Simulation summary

Formula	System	Theory	Result
RuCp2 adsorbed on fluorinated α-Al2O3(0001), with 15.3 bridging F per nm²	molecular adsorption, coverage 0.73 nm⁻²	r²SCAN+rVV10	closest nonbonded contact between adsorbate H and surface F 2.55 angstrom
SiMe3(NMe2) adsorbed on β-Si3N4(0001) with 6.0 F and 6.0 NH per nm²	molecular adsorption, coverage 0.67 nm⁻²	r²SCAN+rVV10	closest nonbonded contact between adsorbate H and surface F 2.36 angstrom; largest-magnitude change in Si-N bond length on adsorption (signed) 0.012 angstrom; largest-magnitude change in C-N bond length on adsorption (signed) 0.010 angstrom